Simulation summary

Crystal	Space group	Case	Functional	Remark	Result
monoclinic ZrO2	P21/c	interstitial H, charge 0, spin 1/2, about C1 symmetry, nucleus: Zr with 7 O at 2.08 to 2.26 Å, 3.24 Å from the atom with the most spin	HSE	not checked against measurements; this charge is never the stable one	CQ(⁹¹Zr) -14.3 MHz; EFG asymmetry parameter η 0.25
non-crystalline HfO2 with 6.7 F atoms per square nanometre	-	reaction Hf(C2H5)2* + F* + Zn(C2H5)2(g) → Hf(C2H5)3* + ZnF(C2H5)(g) at a top Hf atom (originally bonded to 5 F and 1 O), 1.19 nm² surface cell	rev-vdW-DF2//r²SCAN+rVV10	not checked against measurements; a state may be metastable; one patch of a glass that a learned potential made; the surface is metastable, as it has a lower form	ligand uptake energy (negative = exothermic) 1.51 eV